IrAl₃ (space group P6₃/mmc), substitutional Cd on the Ir site, 5.56% Cd substitution | r2SCAN meta-GGA (remark: doubtful: the cells may differ in a second way, such as a distortion that only some of them made, so their differences needn't come from the stated change) | ⟨d_NN⟩ (dopant site, 11-fold coordination) 2.792 Å